The (110) surface plane of FeAl (space group Pm-3m) (6.0 Å thin film) was studied in PW91 (remark: doubtful: it includes the strain energy of another functional's geometry), where its surface formation energy equals 2.12 J/m².
Within MACE-MPA-0 (machine-learned potential), the (11-20) surface of CdSnTe3 (space group R3m) (4.4 Å film) is found to have a surface formation energy of 0.01 J/m².